| compound | space group | theory | result |
|---|---|---|---|
| PbHf(BO3)2 | R-3 | r²SCAN | K0 116 GPa |
| W₃₁Zn | Fm3̄m | r²SCAN | ΔEf 0.04 eV per atom |